DFT results

HgZnPb2Sb4 (space group I-4) was studied in r²SCAN+rVV10, where its net magnetic moment μ equals 0.0 μ_B/atom.

ScMnGe (space group P-62m) was studied in r2SCAN meta-GGA, where its calculated density equals 5.53 g/cm3, its energy relative to the most stable decomposition products equals -48 meV/atom, its cohesive energy (E_coh) equals 4.39 eV per atom and its D(E_F) equals 0.61 per eV per atom.

Within Boltzmann equation in r²SCAN+U, ZnFeF4 (space group P2/c) (temperature: 300, grain: 20) (remark: without scattering by spins) is found to have an orientation-averaged phonon thermal conductivity at T = 300 K from r²SCAN+U Boltzmann transport calculations of 2.70 W m⁻¹ K⁻¹, a lowest directional κ_L at 300 K (r2SCAN+U, phonon BTE) of 2.53 W m⁻¹ K⁻¹, a κ_L,max/κ_L,min at 300 K from the r²SCAN+U phonon BTE of 1.12 and an average lattice thermal conductivity at 300 K for a grain size of 20 nm (r2SCAN+U) of 2.18 W m⁻¹ K⁻¹.

Ca2Co4Ge3P(103) (space group P4mm) was studied in r²SCAN+rVV10, where its surface formation energy equals 1.4 J/m2.